Computed values

DD-PBE0 on HSE06 geometries predicts that Mn on Ga's site in zinc-blende GaP (space group F-43m) (charge 0, spin 2, about C3v symmetry, nucleus: P with 4 Ga at 2.35 to 2.36 Å, 5.95 Å from the atom with the most spin, mean of 6 alike) (remark: the isotropic part lacks core polarization) has an isotropic ³¹P hyperfine coupling constant of 5.81 MHz and a ³¹P anisotropic hyperfine coupling constant b (A∥ = a + 2b) of 0.68 MHz.